Ba2Tl3Ga (P3m1) / r²SCAN / volume 32.8 Å³/atom